First-principles data

## CH7P7O4 in Pc, at 1.5 GPa
r2SCAN+D3(BJ) results
remark: doubtful
hole mass (harmonic mean over directions): 1.412 m_e

## AgSbS2 in Pnma, +1% biaxial strain in the (010) plane, other dimensions held
r2SCAN meta-GGA results
hole mass (harmonic mean over directions): 1.513 m_e
energy relative to the unstrained cell: 1.102 meV/atom
mean in-plane stress, positive in tension: 0.790 GPa

## TlScF6 in R-3
DFT (PBEsol) results
remark: doubtful
hole mass (harmonic mean over directions): 2.532 m_e

## RbBrCl2 in R-3m, -2% biaxial strain parallel to (0001)
rSCAN results
hole mass (harmonic mean over directions): 2.141 m_e

## CdMnSe2 in Cm, -0.8% biaxial strain in the (001) plane
DFT-LDA results
remark: doubtful
hole mass (harmonic mean over directions): 0.673 m_e

## N in Immm, at 4.5 GPa
rev-vdW-DF2 results
remark: doubtful
hole mass (harmonic mean over directions): 3.265 m_e

## ordered Zr0.5Ti0.5PtSi in P-4m2
r2SCAN meta-GGA results
hole mass (harmonic mean over directions): 0.570 m_e
shear modulus (Hill average): 73.11 GPa
Young's modulus (Hill average): 192.2 GPa
elastic constant C11: 282.5 GPa
elastic constant C12: 99.35 GPa

## C8H6Se2 in P2_1/c, at 2 GPa
rVV10 results
hole mass (harmonic mean over directions): 1.804 m_e